Simulation summary

K$_{5}$I$_{4}$Cl in Immm / r²SCAN+rVV10 / energy above hull 17 meV/atom / cohesive energy 2.97 eV/atom / density 3.04 g/cm³ / formation energy with spin-orbit coupling -1.784 eV/atom